crystal; space group; system; method; electron work function [eV]
Y12Ni6Pb; Im-3; (411) surface, no spin; PBEsol; 3.06
Ba2NiZn; P63/mmc; (0001) surface, no spin; r2SCAN+rVV10; 2.56
Zr2RuAl3; P6_3/mmc, hexagonal; (10-10)-oriented surface; r²SCAN; 3.66
Pd7Zn; Fm-3m; (110) surface; r²SCAN; 4.76
MoMnAs2; P2_1/m, monoclinic; (011)-oriented surface; r²SCAN; 4.87
MgGa; I41/a; (210) surface; PBEsol; 3.81
Ti4ZnGa5; P4/m, tetragonal; (120)-oriented surface; r²SCAN; 4.21
Ti4Ni4Si7; I4/mmm; (411) surface, no spin; r²SCAN; 4.72
Mn2Co3Al; P-3m1, trigonal; (11-20)-oriented surface; r²SCAN; 4.56
L10 CoPt; -; (100)-oriented surface; r²SCAN; 4.67
TaPt3; Pmmn; (011) surface; r²SCAN; 5.26
Ti2TaSn; Cmcm, orthorhombic; (001)-oriented surface; r²SCAN; 4.40
Ti3Bi; Cmcm, orthorhombic; (001)-oriented surface; r²SCAN; 3.89
C36 NbZn2; -; (11-20)-oriented surface; r²SCAN; 4.41
B35 iron monogermanide; -; (0001)-oriented surface; r²SCAN; 5.05
ZrW2; Fd-3m, cubic; (111)-oriented surface; r²SCAN; 3.00
Sc5Te4; I4/m; (310) surface; r²SCAN; 3.16
ThUC2; R-3m, rhombohedral; (10-17)-oriented surface; r²SCAN; 2.55
ZrNb2C2; C2/c; (131) surface; r²SCAN; 3.70
ScHfSi2; P2_1/m, monoclinic; (010)-oriented surface; r²SCAN; 3.67
Ni6AlGe; P4/mmm; (113) surface; r²SCAN; 4.67
LaAl; Cmcm; (001) surface; r²SCAN; 3.44
Fe5Al3B2; P4/mbm, tetragonal; (110)-oriented surface; r²SCAN; 3.98
L10 CoNi; -; (101)-oriented surface; r²SCAN; 5.00
Ca2Pd3Cu; R-3m; (20-25) surface; r²SCAN; 3.22
hexagonal zirconium monophosphide; -; (10-12)-oriented surface; r²SCAN; 3.18
CsCl-type TiBe; -; (110)-oriented surface; r²SCAN; 4.10
Ta4NiGa; P4/mcc; (001) surface, no spin; r²SCAN; 4.52
MnFe4Ga; P-1, triclinic; (01-2)-oriented surface; r²SCAN; 3.96
Sc3IrC4; C2/m; (111) surface; r²SCAN; 2.85
LaCo2Ge2; I4/mmm, tetragonal; (105)-oriented surface; r²SCAN; 3.40
D0a Cu3Al; -; (121)-oriented surface; r²SCAN; 4.77